{"formula": "pre-reaction complex of the gas-phase abstraction Al(N(CH₃)₂)3 + O → Al(CH₃NCH₂)(N(CH₃)₂)2 + OH", "case": "2S+1 = 3", "xc": "ωB97X-D3(BJ)", "C-H distance (bond that the reaction breaks) [Å]": 1.10, "C-H Mayer bond order (bond that the reaction breaks)": 0.94, "O-H distance (bond that the reaction forms) [Å]": 2.64, "O-H Mayer bond order (bond that the reaction forms)": 0.00}